Formula	Symmetry	System	Theory	Remark	Result
pristine Co(0001)	-	Cl atom (bonded to 3 Co of the surface) of the adsorbed product of the step TaCl5 → TaCl4* + Cl*, coverage 1.19 per nm²	r²SCAN on r²SCAN+rVV10 geometries	the product may have lower forms	ground-state partial charge on Cl from Bader analysis -0.54 e; Bader atomic charge q(Cl) in the core-hole final state, hole charge counted -0.04 e; screening electrons gained by the adsorbate with the core hole (Bader count, which overstates charge transfer) 0.60
Ru(0001)-(2×2) with 0.25 ML of O in hcp sites	-	Cl atom (bonded to Ge, and to Ru of the surface) of intact adsorbed GeCl4, coverage 0.99 per nm²	r²SCAN on r²SCAN+rVV10 geometries	at best metastable, as a reacted form is lower	ground-state partial charge on Cl from Bader analysis -0.48 e; Bader atomic charge q(Cl) in the core-hole final state, hole charge counted 0.01 e; screening electrons gained by the adsorbate with the core hole (Bader count, which overstates charge transfer) 0.75
α-cristobalite SiO2(101) with 4.9 single silanols per nm²	-	Cl atom (in Cl3HW; bonded to W; Cl-W 2.32 Å; one of 2 alike) of the adsorbed product of the step O-WCl4* + AlHMe2 → O-WHCl3* + AlMe2Cl (earlier: WCl5 binds at O-H and loses Cl as HCl), coverage 0.61 per nm²	r²SCAN on r²SCAN+rVV10 geometries	the product may have lower forms	ground-state partial charge on Cl from Bader analysis -0.51 e; Bader atomic charge q(Cl) in the core-hole final state, hole charge counted 0.09 e; screening electrons gained by the adsorbate with the core hole (Bader count, which overstates charge transfer) 0.15; spread of the Cl 2p3/2 initial-state shifts across like atoms (highest minus lowest) 0.25 eV
additional Cl atom in a-Ti42C17N41	-	in one cell, at the most stable site, with nearby atoms Ti 2.38, Ti 2.42, N 2.64, Ti 2.98 Å away	r2SCAN	a learned potential made the glass	partial charge on chlorine from Bader analysis -0.70 e; estimated partial volume per Cl atom 11.0 Å3; greatest distance moved by a host atom (one of the nitrogen atoms) 1.15 Å
bare C54-TiSi2(001)	-	Cl atom (bonded to W) of intact adsorbed WCl5, coverage 0.64 per nm²	r²SCAN on r²SCAN+rVV10 geometries	the thin slab distorts; the surface is metastable, as it has a lower form; at best metastable, as a reacted form is lower; a charge-transfer final state, so the main line may lie higher	Bader atomic charge q(Cl) in the core-hole final state, hole charge counted 0.03 e; screening electrons gained by the adsorbate with the core hole (Bader count, which overstates charge transfer) 0.80
pristine Pt(111)	-	Cl atom (in AlCl2; bonded to Al, and to Pt of the surface) of the adsorbed product of the step AlCl3 → AlCl2* + Cl*, coverage 0.94 per nm²	r²SCAN on r²SCAN+rVV10 geometries	the program warned about the relaxation's electronic state; the product may have lower forms	ground-state partial charge on Cl from Bader analysis -0.64 e; Bader atomic charge q(Cl) in the core-hole final state, hole charge counted -0.06 e; screening electrons gained by the adsorbate with the core hole (Bader count, which overstates charge transfer) 0.53
pristine Ta(110)	-	Cl atom (in Cl3Ta; bonded to Ta, and to 3 Ta of the surface; one of 2 alike) of reacted TaCl5 (split into Cl3Ta (on Ta) and 2 × Cl (on Ta)), coverage 0.81 per nm²	r²SCAN on r²SCAN+rVV10 geometries	other products may be lower	ground-state partial charge on Cl from Bader analysis -0.75 e; Bader atomic charge q(Cl) in the core-hole final state, hole charge counted -0.22 e; screening electrons gained by the adsorbate with the core hole (Bader count, which overstates charge transfer) 0.68; spread of the Cl 2p3/2 initial-state shifts across like atoms (highest minus lowest) 0.11 eV
AlV2C	P63/mmc, #194	Cl hopping between interstitial positions, at the highest saddle for diffusion within the (001) plane, Cl next to 3 V and 3 Al and 1 C	r2SCAN	-	q_Bader(Cl) -1.46 e; Cl Bader volume 16.7 Å3
bare (100) face of TiN	-	Cl atom (bonded to W, and to Ti of the surface; one of 4 alike) of intact adsorbed WCl5, coverage 0.86 per nm²	r²SCAN on r²SCAN+rVV10 geometries	-	ground-state partial charge on Cl from Bader analysis -0.61 e; Bader atomic charge q(Cl) in the core-hole final state, hole charge counted -0.05 e; screening electrons gained by the adsorbate with the core hole (Bader count, which overstates charge transfer) 0.73
an extra Cl atom in amorphous Ta50N32O18	-	in one cell, at the most stable site, with nearby atoms Ta 2.45, Ta 2.47, Ta 2.60, O 2.68, O 2.70, O 2.79, O 2.80 Å away	r2SCAN	a most stable site has a host atom moved to another place, and a lower one may have been missed; a learned potential made the glass	partial charge on chlorine from Bader analysis -0.62 e; estimated partial volume per Cl atom 12.4 Å3; greatest distance moved by a host atom (one of the oxygen atoms) 4.23 Å
bare Ge(100) slab with p(2×2) dimer buckling	-	Cl atom (bonded to Al, and to Ge of the surface) of intact adsorbed AlMe2Cl, coverage 0.78 per nm²	r²SCAN on r²SCAN+rVV10 geometries	at best metastable, as a reacted form is lower	ground-state partial charge on Cl from Bader analysis -0.71 e; Bader atomic charge q(Cl) in the core-hole final state, hole charge counted -0.04 e; screening electrons gained by the adsorbate with the core hole (Bader count, which overstates charge transfer) 0.29
hydroxylated monoclinic HfO2(001), with 7.6 bridging OH per nm²	-	Cl atom (in AlCl2; bonded to Al) of reacted AlCl3 (split into AlCl2 (on Hf and O) and Cl (on Hf)), coverage 0.95 per nm²	r²SCAN on r²SCAN+rVV10 geometries	other products may be lower	ground-state partial charge on Cl from Bader analysis -0.81 e; Bader atomic charge q(Cl) in the core-hole final state, hole charge counted 0.03 e; screening electrons gained by the adsorbate with the core hole (Bader count, which overstates charge transfer) 0.15
pristine W(110)	-	Cl atom (bonded to 3 W of the surface) of the adsorbed product of the step BCl3 → BCl2* + Cl*, coverage 0.88 per nm²	r²SCAN on r²SCAN+rVV10 geometries	the product may have lower forms	ground-state partial charge on Cl from Bader analysis -0.64 e; Bader atomic charge q(Cl) in the core-hole final state, hole charge counted -0.13 e; screening electrons gained by the adsorbate with the core hole (Bader count, which overstates charge transfer) 0.53
hydroxylated (0001) surface of hexagonal La2O3 with 10.0 OH groups per nm²	-	Cl atom (in Cl5Si2; bonded to Si) of the adsorbed product of the step O-H* + Si2Cl6 → O-Si(SiCl3)Cl2* + HCl (SiCl3 = trichlorosilyl), coverage 0.83 per nm²	r²SCAN on r²SCAN+rVV10 geometries	one of several forms of this termination; the surface is metastable, as it has a lower form; the product may have lower forms	ground-state partial charge on Cl from Bader analysis -0.74 e
bare (10-10) face of AlN	-	Cl atom (in Cl3Ti; bonded to Ti) of the adsorbed product of the step TiCl4 → TiCl3* + Cl*, coverage 1.08 per nm²	r²SCAN on r²SCAN+rVV10 geometries	the product may have lower forms	ground-state partial charge on Cl from Bader analysis -0.57 e; Bader atomic charge q(Cl) in the core-hole final state, hole charge counted 0.09 e; screening electrons gained by the adsorbate with the core hole (Bader count, which overstates charge transfer) 0.36
bare (110) face of GaAs	-	Cl atom (bonded to As of the surface) of reacted ClF3 (split into Cl (on As), F (on As) and 2 × F (on Ga)), coverage 0.74 per nm²	r²SCAN on r²SCAN+rVV10 geometries	other products may be lower	ground-state partial charge on Cl from Bader analysis -0.48 e; Bader atomic charge q(Cl) in the core-hole final state, hole charge counted 0.11 e; screening electrons gained by the adsorbate with the core hole (Bader count, which overstates charge transfer) 0.37
V	Im-3m	Cl trapped at a vacancy, Cl next to 10 V	r2SCAN	run without spin, though r2SCAN would give the crystal moments	q_Bader(Cl) -1.04 e; Cl Bader volume 16.4 Å3
(0001) face of beta-Si3N4 bearing 6.0 NH2 and 6.0 NH species per square nanometre	-	Cl atom (in a molecule with no bond to the surface; bonded to Cl) of intact adsorbed Cl2, coverage 0.67 per nm²	r²SCAN on r²SCAN+rVV10 geometries	less sure, as electrons probably drifted into a level that the hole pulls down; a charge-transfer final state, so the main line may lie higher	Bader atomic charge q(Cl) in the core-hole final state, hole charge counted 0.16 e; screening electrons gained by the adsorbate with the core hole (Bader count, which overstates charge transfer) 0.50
bare Si(100) slab with p(2×2) dimer buckling	-	Cl atom (bonded to Si of the surface; one of 2 alike) of reacted WCl5 (split into Cl3W (on Si) and 2 × Cl (on Si)), coverage 0.85 per nm²	r²SCAN on r²SCAN+rVV10 geometries	other products may be lower	ground-state partial charge on Cl from Bader analysis -0.76 e; Bader atomic charge q(Cl) in the core-hole final state, hole charge counted -0.02 e; screening electrons gained by the adsorbate with the core hole (Bader count, which overstates charge transfer) 0.15; spread of the Cl 2p3/2 initial-state shifts across like atoms (highest minus lowest) 0.08 eV
F-terminated amorphous Al2O3 (7.2 F nm⁻²)	-	Cl atom (bonded to Si, and to Al of the surface) of intact adsorbed SiHCl3, coverage 0.90 per nm²	r²SCAN on r²SCAN+rVV10 geometries	one small patch, and a learned potential made the glass; the surface is metastable, as it has a lower form; at best metastable, as a reacted form is lower	ground-state partial charge on Cl from Bader analysis -0.76 e; Bader atomic charge q(Cl) in the core-hole final state, hole charge counted -0.01 e; screening electrons gained by the adsorbate with the core hole (Bader count, which overstates charge transfer) 0.09
Nb4N3	I4/mmm, #139	Cl hopping between interstitial positions, on the way Cl takes a site of N and pushes that atom out, at the highest saddle for diffusion in three dimensions, Cl next to 4 Nb and 2 N, host Nb/N displaced off the lattice sites	r2SCAN	-	q_Bader(Cl) -0.93 e; Cl Bader volume 14.2 Å3
TaN	P-6m2, #187	Cl trapped at a vacancy of Ta, Cl next to 6 N and 7 Ta	r2SCAN	-	q_Bader(Cl) -0.51 e; Cl Bader volume 15.1 Å3
clean p(2×2)-reconstructed Si0.5Ge0.5(100) surface with asymmetric dimers	-	Cl atom (bonded to Si of the surface) of reacted SiCl4 (split into Cl3Si (on Ge) and Cl (on Si)), coverage 0.82 per nm²	r²SCAN on r²SCAN+rVV10 geometries	one random arrangement of the alloy; other products may be lower	ground-state partial charge on Cl from Bader analysis -0.76 e; Bader atomic charge q(Cl) in the core-hole final state, hole charge counted -0.03 e; screening electrons gained by the adsorbate with the core hole (Bader count, which overstates charge transfer) 0.19
additional Cl atom in a-Ru72B28	-	in one cell, at the most stable site, with nearby atoms Ru 2.24, Ru 2.27, Ru 2.30, Ru 2.39, Ru 2.68 Å away	r2SCAN	a most stable site has a host atom moved to another place, and a lower one may have been missed; a learned potential made the glass	partial charge on chlorine from Bader analysis -0.49 e; estimated partial volume per Cl atom 14.9 Å3; greatest distance moved by a host atom (one of the boron atoms) 2.73 Å